Computed values

tetragonal intermetallic NiCo2Al6 (No. 123), pressure: 4 GPa / PBE / lattice parameter along the a axis: 4.082 Å / unit-cell edge length c: 7.884 Å / density ρ: 4.279 g/cm3 / average nearest-neighbor distance ⟨d_NN⟩: 2.420 Å